r²SCAN-D4/SMD//B3LYP-D4 gives the aqueous reaction SiH2(CH3)2 + HF → SiHF(CH3)2 + H2 (undissociated molecules at 1 mol/L in pure water, no explicit solvent) (remark: checked against only a few measurements; the continuum hydrates HF too weakly) a Δ$_{r}$G(25 °C) of -119.5 kJ mol⁻¹. r²SCAN+rVV10 gives the band of the O-H stretch of weakly hydrogen-bonded OH bonded to Si (3 modes per cell) at the reacting site after the step O-SiMe3* + SiCl4 → O-SiCl3* + SiMe3Cl (earlier: SiMe3(NMe2) binds at O-H and loses NMe2 as HNMe2) on hydroxylated α-cristobalite SiO$_{2}$(101) (single silanols, 4.9 OH/nm²) (1.6 nm² cell) (remark: not checked against measurements; the product may have lower forms) an IR intensity per cell from the dynamic dipole normal to the surface of 85 km/mol. ωB97M-V/SMD//B3LYP-D4 predicts that the first intermediate in the aqueous oxidation of the Si-Si bond of Si(OH)3-Si(SiH3)2GeH3 (a cluster model of SiGe) by peracetic acid (3 further explicit waters, etchant at 1 mol/L, multistep oxidation; at this point: adduct) has a WBI(Si–Si_leaving) of 0.78, an IAO atomic charge at the Si centre of 1.57 e and an IAO charge on the leaving Si of -0.22 e. DD-PBE0 on HSE06 geometries predicts that substitutional F on the O site complexed with substitutional Al on the La site (FO–AlLa) in hexagonal La$_{2}$O$_{3}$ (charge 0, spin 1/2, on the O site with 6 La at a mean 2.73 Å, about C1 symmetry, nucleus: La with 7 O at 2.33 to 2.74 Å, 3.86 Å from the atom with the most spin) (remark: the cell is far too small for this state; the isotropic part lacks core polarization) has an isotropic part of the ¹³⁹La hyperfine tensor of 22.3 MHz and a ¹³⁹La dipolar hyperfine term A$_{dip}$ (A∥ = A$_{iso}$ + 2A_dip) of -0.35 MHz. transition-state theory with Eckart tunneling on PW6B95-D3(BJ)//ωB97X-D3(BJ) gives the gas-phase proton-transfer reaction Ta(NH$_{2}$)$_{2}$F$_{3}$ + NH$_{3}$ → Ta(NH$_{2}$)$_{3}$F$_{2}$ + HF (remark: the same calculation in ωB97M-V missed its lab check on rates) a log10(k$_{∞}$/cm³ molecule⁻¹ s⁻¹) at 100 °C of -22.9, a log10(k$_{∞}$/cm³ molecule⁻¹ s⁻¹) at 200 °C of -20.9, a log10(k$_{∞}$/cm³ molecule⁻¹ s⁻¹) at 300 °C of -19.6 and a log10(k$_{∞}$/cm³ molecule⁻¹ s⁻¹) at 400 °C of -18.7. r²SCAN gives a near-interface carbon interstitial in SiO$_{2}$/4H-SiC(1$\bar{1}$00) (1.0 Å into the amorphous SiO2 from interface 2, bonded to 1 C + 1 O at charge +2, bonded to 1 C + 1 O + 1 Si at charge -2) (remark: one site in one model; shallow levels aren't counted; includes a wider rearrangement of the stack; the defect moves or rebonds away from this site) a most stable charge state from the VBM to the CBM of 4H-SiC of 0.00 e. PBEsol ΔSCF on r²SCAN geometries gives Sr on Hf's site next to interstitial Cu in monoclinic HfO2 (space group P21/c) (charge +1, atom: O with 1 Cu at 1.83 Å, 2 Hf at 2.07 to 2.25 Å and 1 Sr at 2.37 Å, 1.8 Å from the defect) (remark: such values missed their lab check; less sure, as charge may have moved towards the hole) an O 1s XPS chemical shift vs. the equivalent site in the defect-free crystal of 0.53 eV and an O 1s XPS chemical shift vs. the mean of all oxygen sites in the defect-free crystal of 0.29 eV. rev-vdW-DF2 on r²SCAN+rVV10 geometries gives the reaction Zr-O + H2 → Zr-H + H-O of one molecule with one Zr-O bond in a-Zr$_{2}$Al$_{2}$O$_{7}$ (at one 2.21 Å bond picked as typical, with the attacked Zr bonded to 7 O, and the leaving O to 2 Al and 1 Zr at angles of 97° and 139° to the bond) (remark: the same calculation in r2SCAN+rVV10 missed its lab check on reaction energies; a learned potential made the glass; other bonds change too; the search is unsure in glasses with a metal; the attacked bond doesn't fully break) a Δ$_{r}$E relative to the infinitely separated molecule and glass, negative if exoergic of 2.09 eV. HSE06 predicts that an N dangling bond (backed by two Ga and one Al) near the interface of Si3N4 on the polar faces of Al0.25Ga0.75N (0.8 Å into the Al0.25Ga0.75N from interface 2, the N face, (000-1), of Al0.25Ga0.75N against Si3N4, total charge 0, reaction: N-H + H′2 → N-H′ + HH′) (remark: one path at one site in one model; more than one step, with one saddle converged; not checked against measurements) has a ΔE$_{TS}$ relative to a lone neutral passivated DB and H$_{2}$ gas of 2.13 eV. transition-state theory with Eckart tunneling on PW6B95-D3(BJ)//ωB97X-D3(BJ) predicts that the vapor-phase conversion of SnH$_{3}$Cl and BH$_{3}$ into SnH$_{4}$ and BH$_{2}$Cl by exchange of ligands (remark: not checked against measurements; overstated, as the saddle lies below the reactants) has a log10(k$_{∞}$/cm³ molecule⁻¹ s⁻¹) at 100 °C of -12.4, a log10(k$_{∞}$/cm³ molecule⁻¹ s⁻¹) at 200 °C of -12.5, a log10(k$_{∞}$/cm³ molecule⁻¹ s⁻¹) at 300 °C of -12.5 and a log10(k$_{∞}$/cm³ molecule⁻¹ s⁻¹) at 400 °C of -12.5. HSE06 predicts that an O vacancy with 2 N in place of 2 O beside it near the interface of Al2SiO5 on GaN(0001) (0.8 Å into the amorphous Al2SiO5 from interface 1, the Ga face, (0001), of GaN against Al2SiO5) (remark: one site in one model; its depth differs with its charge) has a net spin moment, q = -1 of 1 μB and a Hirshfeld spin population of the most spin-polarized atom, Ga, charge state -1 of 0.48 μB. r²SCAN predicts that Tc on In's site in bixbyite In2O3 (space group Ia-3) (on the In site with 6 O neighbours at a mean 2.19 Å, net spin 2 μB at charge +2 and 3 μB at charge +1, in a metastable form at charge +1) (remark: from an extrapolated curve; such values missed their lab check) has an E(q = +1, R$_{eq}$ of q = +2) − E(q = +1, R$_{eq}$ of q = +1) of 1.00 eV and a S (q = +1, from the q = +2 geometry) of 24.